DFT results

| compound | symmetry | theory | result |
|---|---|---|---|
| hexagonal La₂ScMg₆ | P6/mmm, no. 191 | r²SCAN | mean net atomic charge of La from Bader analysis 0.39 e; mean net atomic charge of Sc from Bader analysis 0.45 e |
| monoclinic Mg₃Zn₂Ga₄ | C2/m, no. 12 | r²SCAN | mean net atomic charge of Mg from Bader analysis 1.57 e; mean net atomic charge of Zn from Bader analysis -0.71 e; mean net atomic charge of Ga from Bader analysis -0.83 e |
| tetragonal iron oxyfluoride | P4₁2₁2, no. 92 | r2SCAN+U | mean net atomic charge of Fe from Bader analysis 1.99 e; mean net atomic charge of O from Bader analysis -1.20 e; mean net atomic charge of F from Bader analysis -0.78 e |
| Na3Bi2SbS6 | C2/m | r²SCAN | mean net atomic charge of Na from Bader analysis 0.86 e; mean net atomic charge of Bi from Bader analysis 1.38 e; mean net atomic charge of Sb from Bader analysis 1.30 e; mean net atomic charge of S from Bader analysis -1.11 e |
| tetragonal Ba₂Pt₃ZnSn₄ | P4̄m2, no. 115 | r²SCAN | mean net atomic charge of Ba from Bader analysis 1.29 e; mean net atomic charge of Pt from Bader analysis -1.28 e; mean net atomic charge of Zn from Bader analysis -0.02 e; mean net atomic charge of Sn from Bader analysis 0.32 e |
| tetragonal LiCdPS₄ | I4̄, no. 82 | r²SCAN | mean net atomic charge of Li from Bader analysis 0.89 e; mean net atomic charge of Cd from Bader analysis 0.98 e; mean net atomic charge of P from Bader analysis 1.61 e; mean net atomic charge of S from Bader analysis -0.87 e |
| tetragonal Zr₄RhIr | I422, no. 97 | r²SCAN | mean net atomic charge of Zr from Bader analysis 1.09 e; mean net atomic charge of Rh from Bader analysis -1.96 e; mean net atomic charge of Ir from Bader analysis -2.42 e |
| ScRhAu | P63/mmc | r²SCAN | mean net atomic charge of Sc from Bader analysis 1.63 e; mean net atomic charge of Rh from Bader analysis -0.88 e; mean net atomic charge of Au from Bader analysis -0.75 e |
| tetragonal Sr₂MgPt₄Si₃ | P4̄m2, no. 115 | r²SCAN | mean net atomic charge of Sr from Bader analysis 1.41 e; mean net atomic charge of Mg from Bader analysis 1.56 e; mean net atomic charge of Pt from Bader analysis -1.56 e; mean net atomic charge of Si from Bader analysis 0.63 e |
| trigonal RbTlMgCl₆ | P312, no. 149 | r2SCAN+rVV10 | mean net atomic charge of Rb from Bader analysis 0.89 e; mean net atomic charge of Tl from Bader analysis 1.41 e; mean net atomic charge of Mg from Bader analysis 1.74 e; mean net atomic charge of Cl from Bader analysis -0.67 e |
| monoclinic C₅H₆CdCl₃N₃O₂ | C2/c, no. 15 | r2SCAN+rVV10 | mean net atomic charge of Cd from Bader analysis 1.21 e; mean net atomic charge of C from Bader analysis 0.42 e; mean net atomic charge of O from Bader analysis -0.49 e; mean net atomic charge of N from Bader analysis -0.77 e; mean net atomic charge of H from Bader analysis 0.33 e; mean net atomic charge of Cl from Bader analysis -0.67 e |
| rhombohedral Ra₃Mn₂O₈ | R3̄m, no. 166 | r2SCAN+U | mean net atomic charge of Ra from Bader analysis 1.68 e; mean net atomic charge of Mn from Bader analysis 1.95 e; mean net atomic charge of O from Bader analysis -1.11 e |
| La2Pd5Ga3 | Ibam | r²SCAN | mean net atomic charge of La from Bader analysis 1.61 e; mean net atomic charge of Pd from Bader analysis -0.78 e; mean net atomic charge of Ga from Bader analysis 0.22 e |
| Tm2MgGe2 | P4/mbm | r²SCAN | mean net atomic charge of Tm from Bader analysis 1.43 e; mean net atomic charge of Mg from Bader analysis 1.08 e; mean net atomic charge of Ge from Bader analysis -1.96 e |
| hexagonal K₆MoP₄ | P6₃mc, no. 186 | r2SCAN+rVV10 | mean net atomic charge of K from Bader analysis 0.76 e; mean net atomic charge of Mo from Bader analysis 1.00 e; mean net atomic charge of P from Bader analysis -1.39 e |
| tetragonal La₄Cu₃O₄Se₄ | I4̄2m, no. 121 | r²SCAN | mean net atomic charge of La from Bader analysis 2.04 e; mean net atomic charge of Cu from Bader analysis 0.39 e; mean net atomic charge of O from Bader analysis -1.34 e; mean net atomic charge of Se from Bader analysis -0.99 e |